First-principles data

compound & case & theory & remark & result \\
\hline
CoCp2 adsorbed on Ru(0001), with a full layer of H in fcc hollows & coverage 0.99 per nm², intact & r2SCAN+rVV10 & - & net charge of the adsorbed species by Bader partitioning 0.50 e; ΔΦ -2.49 eV; size of the Hirshfeld-partitioned spin moment on the adsorbed species 0.40 μ_B \\
SF₄ adsorbate on the (101) surface of α-cristobalite SiO₂ bearing 2.4 Me3SiO– and 2.4 OH groups per nm² & intact molecule, surface coverage 0.61 nm^-2 & r2SCAN+rVV10 & distant slab atoms move, so it may depend on the cell's size; one of several forms of this termination; at best metastable, as a reacted form is lower in r2SCAN+rVV10 & net charge of the adsorbed species by Bader partitioning -0.04 e; vacuum level shift ΔE_vac due to adsorption 0.07 eV \\
Mo(CO)4 adsorbed on Mo(111) & - & rev-vdW-DF2 & - & net charge of the adsorbed species by Bader analysis -2.45 e; work function shift on adsorption at 1 adsorbate per 1.2 nm² 0.71 eV; highest harmonic wavenumber of the adsorbate 1798 1/cm \\
EtSH adsorbed on bare monoclinic HfO2(001) & intact molecule, surface coverage 0.95 nm^-2 & r2SCAN+rVV10 & the surface is metastable, as it has a lower form; at best metastable, as a reacted form is lower in r2SCAN+rVV10 & net charge of the adsorbed species by Bader partitioning 0.07 e; vacuum level shift ΔE_vac due to adsorption -0.71 eV \\
BHCl* on Rh(111) & - & rev-vdW-DF2 & - & net charge of the adsorbed species by Bader analysis 0.00 e; work function shift on adsorption at 1 adsorbate per 1.01 nm² -0.02 eV; highest harmonic wavenumber of the adsorbate 2476 1/cm \\
atomic Cl adsorbate on Si(111) capped with one F per top Si atom & at an adsorbate coverage of 0.87 per square nanometre & r2SCAN+rVV10 & an idealized termination; a bond of the surface opens & net charge of the adsorbed species by Bader partitioning -0.72 e; vacuum level shift ΔE_vac due to adsorption -0.09 eV; size of the Hirshfeld-partitioned spin moment on the adsorbed species 0.07 μ_B \\
TiCl₄ on hydroxyl-covered α-Al₂O₃ (11̄02) with μ1-OH and bridging OH densities of 4.1 and 4.1 nm⁻², respectively & intact molecule, surface coverage 0.82 nm^-2 & r2SCAN+rVV10 & a bond of the surface opens & net charge of the adsorbed species by Bader partitioning -0.38 e; vacuum level shift ΔE_vac due to adsorption 0.81 eV \\